(100) Nd3As3Se2 surface [No. 12] by r2SCAN+rVV10 → surface energy σ 0.56 J/m²
SiC [No. 164] by HSE06 → calculated minimum direct energy gap 2.83 eV; vs lab value: SiC (cubic, F-43m): smallest direct gap 6.0 eV (300 K)
VZr11O24 [No. 1] by r2SCAN+U (remark: the magnetic order is undecided) → maximum atomic magnetic moment μ_max 0.76 Bohr magnetons, magnetic polarization J 0.03 T, energetic preference for ferromagnetism over the lowest-lying alternative ordering 0.0 meV per magnetic atom
AcS [Fm-3m], no spin by r2SCAN → formation enthalpy -2.30 eV per atom
(112) γ''-Ni3Nb surface by PET-MAD → non-dissociative H2O adsorption energy for structures optimised and evaluated with a machine-learning interatomic potential -0.80 eV
(11-20) Al2CuLi6 surface [No. 166] by the study of adsorption in HSE06+D4 (starting from r2SCAN's structures) → HSE06+D4 adsorption energy of oxygen -1.99 eV
SrLaAlGeO6 [R3], (11-26) surface by r2SCAN → surface energy σ 1.47 J/m²
SrAl2ThO6 [I4/mmm] by r2SCAN → high-frequency relative permittivity 4.06, lowest optical phonon frequency at Γ 76 cm^-1, highest Γ-point phonon frequency including LO–TO splitting 753 cm^-1
Zr3ON [R-3], (10-14) surface by r2SCAN → surface energy σ 1.97 J/m²
Zn3Ni8GeSi12 [No. 44] by r2SCAN → rigidity modulus 62 GPa, elastic modulus 165 GPa
Ga6Ba4As12Te [No. 217] by r2SCAN+rVV10 → mean atomic volume 24.7 Å³ per atom
(101) Be3GePN5 surface [No. 81] by r2SCAN (remark: may be polar) → surface energy σ 2.86 J/m²